compound  space group  system  theory  remark  result
monoclinic HfO2  P21/c  interstitial O, net spin 1 μB at charge -1 and 0 μB at charge -2  HISS  one charge is never the lowest (negative U); the host also self-traps holes; from an extrapolated curve; such barriers missed their lab check, and real ones can be far lower  classical capture barrier from the configuration-coordinate curves (hole capture at charge -2) 0.15 eV
amorphous oxide with a metal composition of In:Ga:Zn = 2:1:2  -  O atom (of a hydroxyl; neighbours Ga at 1.96 Å (which has 5 O), In at 2.25 Å (6 O), In at 2.43 Å (5 O); H at 0.991 Å; 0.99 Å from the defect) at interstitial H (charge -1; as a hydroxyl; nearest metals Ga at 2.3 Å, In at 2.4 Å, In at 2.6 Å, Zn at 2.7 Å and In at 2.9 Å)  HSE06 ΔSCF on r2SCAN geometries  a learned potential made the glass; metals trap two of the electrons, and in HSE06 such forms are almost never as stable as charge +1; without the cell's charged background, about 0.2 eV higher per unit of positive charge  core-level O 1s binding-energy shift (relative to its element's mean in the defect-free film) 1.18 eV
molybdenum monocarbide  P-6m2, #187  Ru diffusing by the vacancy mechanism, on the Mo sublattice, in a pair with one Mo vacancy  optB86b-vdW on r2SCAN geometries  the same calculation in r2SCAN missed its lab check  activation energy of diffusion at a fixed vacancy concentration 3.11 eV
gaseous ZnI  -  name: zinc monoiodide  ωB97M-V//ωB97X-D3(BJ)  not checked against measurements; probably a little low, as the bonds to iodine come out too short  vertical electron affinity 1.97 eV; anion vertical detachment energy 2.65 eV
zinc blende Ga0.75Sc0.25N with Lu on 12.5% of the cation sites  -  stress-free, one quasi-random Ga30Sc12Lu6N48 cell  DFT-PBEsol  the same calculation in HSE06 missed its lab check  calculated band gap (counting any defect levels) 2.25 eV
pristine W(110)  -  reaction [CH2O]* + Mo(NtBu)2(NMe2)2 → NMe2* + [CH2O]Mo(NtBu)2(NMe2)* (Mo(NtBu)2(NMe2)2 = bis(tert-butylimido)bis(dimethylamido)molybdenum) at a full inhibitor layer of trimethoxy(propyl)silane (bound by Si(nPr)(OMe)3 → SiC5H13O2* + CH2O* + ½ H2; 2.0 per nm²), 1.48 nm² supercell, gas pressure 10 Pa  transition-state theory on rev-vdW-DF2//r2SCAN+rVV10  not checked against measurements; an unconfirmed saddle; with estimated vibrations  Arrhenius activation energy of the reaction from the adsorbed state (250 °C) 2.60 eV; log10 of the rate constant of the reaction from the adsorbed state in s⁻¹ (250 °C) -15.8; log10 of the reverse rate constant in s⁻¹ (250 °C) 6.8; log10 of the forward rate per site in s⁻¹, ignoring the reverse reaction (250 °C) -25.2
gas-phase dissociative ionization e⁻ + InMe(NMe2) → In(NMe2) + CH3⁺ + 2 e⁻  -  -  B2GP-PLYP-D3(BJ)//ωB97X-D3(BJ)  not checked against measurements  thermochemical threshold energy at 0 K 10.45 eV
gaseous GeH2(C2H4)  -  name: (ethylene)dihydridogermanium  ωB97X-D3(BJ)  -  Hirshfeld charge on the Ge atom 0.07 e; Hirshfeld charge on each lone H on the central Ge -0.09 e; Hirshfeld charge on the ethylene ligand 0.11 e
AlN(0001), with NH2 on three in four of the top Al atoms and NH3 on the rest  -  reaction N-H* + MoCp2H2 → N-MoH2(C5H5)* + CpH (MoCp2H2 = bis(cyclopentadienyl)dihydridomolybdenum), 1.00 nm² cell, gas at 10 Pa  transition-state theory on rev-vdW-DF2//r2SCAN+rVV10  this method missed its lab check on sticking probabilities; other bonds change too; the polar slab has an unscreened field  log10 of the reverse rate constant in s⁻¹ (250 °C) 7.9
amorphous SiO2 dried to 1.4 free OH per nm², with strained Si atoms exposed  -  reaction GeCl4 → GeCl3* + Cl*, 1.45 nm² supercell, gas pressure 10 Pa  transition-state theory on optB88-vdW//r2SCAN+rVV10  r2SCAN+rVV10 missed its lab check on sticking probabilities; one patch of a glass that a learned potential made; the product can fall back, so it assumes a further step that takes 1 s; the slab has a lower form; with estimated vibrations  log10 of the net rate per site in s⁻¹, ignoring competing reactions (150 °C) -1.8; log10 of the net rate per site in s⁻¹, ignoring competing reactions (250 °C) -3.9; log10 of the net rate per site in s⁻¹, ignoring competing reactions (350 °C) -5.3; log10 of the net rate per site in s⁻¹, ignoring competing reactions (450 °C) -6.3
the product complex of the gas-phase silylation Ir(EtCp)(cod) + SiH4 → Ir(SiH3)(cod) + EtCpH  -  singlet; EtCpH: 1-ethylcyclopentadiene, cod: 1,5-cyclooctadiene  r2SCAN-D4//ωB97X-D3(BJ)  not checked against measurements  enthalpy at 298 K relative to the separated reactants -9.3 kJ/mol
amorphous Al2O3 on amorphous SiO2  -  Al atom (bonded to 3 O at 1.77 to 1.78 Å and 1 Si at 2.39 Å; 1.6 Å from the defect's centre; 2.0 Å into the amorphous Al2O3 from the interface) at an O vacancy (charge 0; 0.6 Å into the amorphous Al2O3 from the interface) in a stack  DFT-HSE06  one small model of the interface  intrinsic-atomic-orbital (IAO) charge of Al (ground state) 0.99 e
indium-doped wurtzite AlN (25% of cation sites)  -  zero stress, one Al36In12N48 special quasirandom structure (SQS), single-domain  r2SCAN+rVV10  not checked against measurements  elastic constant C11 346 GPa; elastic constant C12 133 GPa; elastic constant C13 106 GPa; elastic constant C33 346 GPa; elastic constant C44 97 GPa
reaction Ru(CH3C(O)CHC(CH2)O)(acac)2* → Ru(acac)2* + CH3C(O)CHC(CH2)O* on Ru(0001)  -  acac: acetylacetonate  harmonic transition-state theory on RPBE//rev-vdW-DF2  close to its periodic image, so may depend on the cell's size; the barrier may be too low, as DFT didn't follow the whole path  log10 of the forward rate constant in s⁻¹ (200 °C) 9.4; log10 of the forward rate constant in s⁻¹ (300 °C) 10.1; log10 of the forward rate constant in s⁻¹ (400 °C) 10.6; log10 of the backward rate constant in s⁻¹ (300 °C, per site at unit coverages) 5.2
initially clean Mo(110) after adsorption of 1.2 N atoms per nm²  -  reaction NH3(g) → N(surface) + 3/2 H2(g), surface area of 0.84 nm² per cell  RPBE//r2SCAN+rVV10  r2SCAN+rVV10 missed its lab check  mean reaction energy (from zero up to this coverage) -0.50 eV
a single Mo adatom on bare β-Mo2N(001)  -  -  rev-vdW-DF2  the same calculation in r2SCAN+rVV10 missed its lab check on metal adatoms; one such structure, met by chance  adsorption energy from the free atom, once it has entered or rearranged the surface -5.340 eV